DFT results

| crystal | space group | case | method | result |
|---|---|---|---|---|
| beta-Ga2O3 | C2/m | C on O's site, charge +4, on the O site with 3 Ga at 1.84 to 1.94 Å, atom: Ga with 4 O at 1.84 to 2.36 Å and 1 Ga at 2.55 Å, 1.1 Å from the defect | r2SCAN meta-GGA | net Bader charge on Ga in the ground state 1.14 e; shift in the QTAIM atomic charge of Ga from its value in the defect-free crystal -0.77 e |
| GaN(10-10) with one NH2 on each surface Ga atom and one H on each surface N atom | - | surface Ga atom (bonded to 4 N; 2.7 Å below the surface's top heavy atom; one of 6 alike) | r2SCAN on r2SCAN+rVV10 geometries | net Bader charge of the gallium atom in the ground state 1.63 e; QTAIM charge of Ga in the presence of the core hole, including the hole's charge 1.96 e |
| zincblende GaAs | - | O_As-B_Ga pair, charge state -1 | r2SCAN meta-GGA | Q_Ga (Bader, single atom at r = 2.4 Å from the defect centre) 0.92 e; mean Bader charge per atom for 2 As atoms lying 2.9 Å from the defect center -0.56 e; mean Bader charge per atom for 2 Ga atoms lying 3.0 Å from the defect center 0.51 e; Q_As (Bader, single atom at r = 3.4 Å from the defect centre) -0.61 e; mean Bader charge per atom for 2 As atoms lying 3.7 Å from the defect center -0.67 e; mean Bader charge per atom for 2 Ga atoms lying 3.8 Å from the defect center 0.65 e |
| InGaZnO4 | P2/m, No. 10 | H_i defect, Ga and Zn ordered in rows, charge +1, atom: Ga with 4 O at 1.85 to 1.88 Å, 3.6 Å from the defect | r2SCAN meta-GGA | net Bader charge on Ga in the ground state 1.90 e; shift in the QTAIM atomic charge of Ga from its value in the defect-free crystal -0.03 e |